1. Al2AsSb in P3m1: r²SCAN+D3(BJ) theoretical minimum vertical band gap 0.779 eV